At the r²SCAN level, Mg2CdZnTe4 in No. 25 shows a mean electronic relative permittivity of 6.174 and a long-wavelength refractive index (mean over directions) of 2.485. According to EV93, AgAlSe2 in No. 156 has a mean electronic relative permittivity of 8.570 and a long-wavelength refractive index (mean over directions) of 2.927. As measured, AgAlSe2 (chalcopyrite, I-42d) has a refractive index of 2.47. According to PBEsol, B4P2AsSb in No. 25 (remark: doubtful) has a mean electronic relative permittivity of 10.41, a mean lattice thermal conductivity at 300 K of 176.6 W/(m K), a mean lattice thermal conductivity at 300 K with a single isotope of each element of 209.3 W/(m K) and a long-wavelength refractive index (mean over directions) of 3.227. At the PBEsol level, Sn2SiC3 in No. 44 shows a mean electronic relative permittivity of 8.897, a mean lattice thermal conductivity at 300 K of 95.21 W/(m K), a mean lattice thermal conductivity at 300 K with a single isotope of each element of 150.3 W/(m K) and a long-wavelength refractive index (mean over directions) of 2.983. At the AK13 level, RbK5P2 in P3m1 shows a mean electronic relative permittivity of 3.865 and a long-wavelength refractive index (mean over directions) of 1.966. According to PBEsol, Rb2HfCl2Br4 in No. 12 has a mean electronic relative permittivity of 3.313 and a long-wavelength refractive index (mean over directions) of 1.820. According to r2SCAN+D4, MgCdTe2 in Pmc21 has a mean electronic relative permittivity of 5.974 and a long-wavelength refractive index (mean over directions) of 2.444. At the PBEsol level, CaGa2As2O7 in No. 155 shows a mean electronic relative permittivity of 3.424, a long-wavelength refractive index (mean over directions) of 1.850 and a birefringence (extraordinary less ordinary index) of -0.122. According to PBEsol, Lu2O3 in No. 62 has a mean electronic relative permittivity of 5.000 and a long-wavelength refractive index (mean over directions) of 2.236. In the lab, Lu2O3 (Ia-3) shows an electronic permittivity of 4 and a refractive index of 1.93 (ceramic, at 532 nm). At the PBEsol level, RbLi2ScAs2 in No. 164 (remark: doubtful) shows a mean electronic relative permittivity of 12.56 and a long-wavelength refractive index (mean over directions) of 3.544. At the PBEsol level, BaIn2SnO6 in R3 (remark: doubtful) shows a mean electronic relative permittivity of 4.904 and a long-wavelength refractive index (mean over directions) of 2.215. According to N12, CsRbY2O4 in P-6m2 has a mean electronic relative permittivity of 3.776, a long-wavelength refractive index (mean over directions) of 1.943 and a birefringence (extraordinary less ordinary index) of -0.074. According to r²SCAN, Mg4ZnS2Se3 in No. 44 has a mean electronic relative permittivity of 4.389 and a long-wavelength refractive index (mean over directions) of 2.095. At the r2SCAN+D3(BJ) level, CdSrMgMoO6 in No. 216 (remark: doubtful) shows a mean electronic relative permittivity of 5.485 and a long-wavelength refractive index (mean over directions) of 2.342. According to EV93, Mg2CdZnSe4 in Cm has a mean electronic relative permittivity of 5.127 and a long-wavelength refractive index (mean over directions) of 2.264. At the SOGGA11 level, Sr2Ag2AsPO8 in Amm2 shows a mean electronic relative permittivity of 3.212 and a long-wavelength refractive index (mean over directions) of 1.792.